Calculated properties

Formula  Theory  Remark  Nearest-neighbour distance to H at the preferred adsorption site [Å]  Δz from the clean surface's topmost atom, at the most stable binding site [Å]  Bader charge at the most stable site [e]  Adatom local spin magnetic moment, magnitude, by Hirshfeld analysis at the energetically most favorable site [μB]
single Cu_ad on Si(111) with all top-layer Si atoms singly H-terminated  r²SCAN+rVV10  the adatom is metastable, as it's lower once it enters or rearranges the surface  1.74  -0.33  0.37  0.03